Calculated properties

| Compound | Symmetry | System | Method | Share of the heat-carrying phonons' scattering that is by four-phonon collisions at 300 K by the Boltzmann equation in r2SCAN+U [%] | Free path beyond which half of the heat is carried at 300 K by the Boltzmann equation in r2SCAN+U [nm] |
|---|---|---|---|---|---|
| Mg4VO5 | C2/m | temperature: 300 | r²SCAN+U | 6.4 | 47.2 |